Simulation summary

According to r2SCAN+rVV10, tetragonal (P4mm) PbZr₀.₅Ti₀.₅O₃(001) sandwiched between short-circuited Ni(001) electrodes (16 cation planes thick, ending in (Zr,Ti)O2 below and PbO above, ordered alloy, fcc Ni strained to fit the film, single domain, polarized toward the top interface) (remark: not checked against measurements) has an Ez in the film (+z along the out-of-plane polarization) of -1.4 MV/cm.

At the LDA on r2SCAN+rVV10 geometries level, a shorted metal-ferroelectric-metal structure of Pca2_1 Hf₀.₅Zr₀.₅O₂(111) with Ru(0001) as top and bottom electrodes (6 cation planes thick, ordered alloy, hcp Ru strained to fit the film, abrupt single-domain model, polarization counted from cubic fluorite, with Hf in place of all the outermost cations at its top interface, polarized toward the top interface) (remark: not checked against measurements) shows an Ez in the film (+z along the out-of-plane polarization) of 0.6 MV/cm.

According to r2SCAN+rVV10, a shorted metal-ferroelectric-metal structure of Pca2_1 Hf₀.₅Zr₀.₅O₂(001) with W(110) as top and bottom electrodes (8 cation planes thick, ordered alloy, bcc W strained to fit the film, abrupt single-domain model, polarization counted from cubic fluorite, with 1/2 O removed and 1/2 N added for each outermost cation at its top interface, polarized toward the top interface) (remark: not checked against measurements) has an Ez in the film (+z along the out-of-plane polarization) of -1.2 MV/cm.

At the r2SCAN+rVV10 level, a shorted capacitor of tetragonal (P4mm) KNbO3 (001) between VN(001) electrodes (16 cation planes thick, ending in NbO2 below and KO above, rock-salt VN strained to fit the film, started as one domain, polarized away from the top interface) (remark: not checked against measurements; sensitive to the k-mesh; carriers spilled into the film in r2SCAN+rVV10, so barriers and fields reflect a pinned band edge, not the interface) shows an Ez in the film (+z along the out-of-plane polarization) of 0.7 MV/cm.